First-principles data

Calculations on CaEu2I6 (P-31m) with r2SCAN+rVV10 shifted to the HSE06 gap yield a refractive index at 589 nm (across c) of 1.93 and a refractive index at 589 nm (along c) of 1.90.
With r2SCAN shifted to the HSE06 gap, we obtain for CaCeNb2O8 (#82) a refractive index at 589 nm (across c) of 2.34 and a refractive index at 589 nm (along c) of 2.26.
Calculations on CoC4N2H4Cl2 (#65) with r2SCAN+rVV10 shifted to the HSE06 gap yield a refractive index at 589 nm (along a) of 2.07, a refractive index at 589 nm (along b) of 2.01 and a refractive index at 589 nm (along c) of 1.79.
Calculations on CuMg14NiO16 (#123) with r2SCAN+U shifted to the HSE06 gap yield a refractive index at 589 nm (across c) of 1.72 and a refractive index at 589 nm (along c) of 1.95.
With r2SCAN shifted to the HSE06 gap + spin-orbit coupling, we obtain for Fr3Ca2I2Br5 (I4/mmm) a refractive index at 589 nm (across c) of 1.82 and a refractive index at 589 nm (along c) of 1.83.
Calculations on C14H14CdO8 (#2) with r2SCAN+rVV10 shifted to the HSE06 gap yield a refractive index at 589 nm (at 38° from b) of 1.55, a refractive index at 589 nm (along a) of 1.89 and a refractive index at 589 nm (at 30° from c) of 2.09.
With r2SCAN+rVV10 shifted to the HSE06 gap, we obtain for Ni(IO3)2·2H2O (Pbca) a refractive index at 589 nm (along a) of 1.85, a refractive index at 589 nm (along b) of 1.92 and a refractive index at 589 nm (along c) of 1.93.
Calculations on BiInO3 (bismuth indate) (#148) with r2SCAN shifted to the HSE06 gap yield a refractive index at 589 nm (across c) of 2.43 and a refractive index at 589 nm (along c) of 2.41.
With r2SCAN shifted to the HSE06 gap, we obtain for CsK2TcO4 (#121) a refractive index at 589 nm (across c) of 1.84 and a refractive index at 589 nm (along c) of 1.79.
With r2SCAN+rVV10 shifted to the HSE06 gap, we obtain for Ba3P2S8 (P-3m1) a refractive index at 589 nm (across c) of 2.30 and a refractive index at 589 nm (along c) of 2.35.
With r2SCAN shifted to the HSE06 gap + spin-orbit coupling, we obtain for BiSbO3 (#15) a refractive index at 589 nm (along b) of 2.49, a refractive index at 589 nm (at 27° from a) of 2.54 and a refractive index at 589 nm (at 12° from c) of 2.59.
With r2SCAN shifted to the HSE06 gap + spin-orbit coupling, we obtain for BiSc(PO4)2 (#164) a refractive index at 589 nm (across c) of 1.93 and a refractive index at 589 nm (along c) of 1.97.
With r2SCAN shifted to the HSE06 gap, we obtain for 2H-LiNbS2 (P63/mmc) a refractive index at 589 nm (across c) of 5.08 and a refractive index at 589 nm (along c) of 3.12.
Calculations on Cs2PaF7 (C2/c) with r2SCAN shifted to the HSE06 gap yield a refractive index at 589 nm (at 9° from c) of 1.57, a refractive index at 589 nm (along b) of 1.60 and a refractive index at 589 nm (nearly perpendicular to the bc plane) of 1.61.
Calculations on PbYF5 (#15) with r2SCAN shifted to the HSE06 gap yield a refractive index at 589 nm (at 39° from a) of 1.71, a refractive index at 589 nm (along b) of 1.72 and a refractive index at 589 nm (at 42° from c) of 1.72.
Calculations on YMgFe2O6 (#1) with r2SCAN+U shifted to the HSE06 gap yield a refractive index at 589 nm (at 10° from c) of 2.69, a refractive index at 589 nm (at 11° from b) of 2.62 and a refractive index at 589 nm (nearly perpendicular to the bc plane) of 2.78.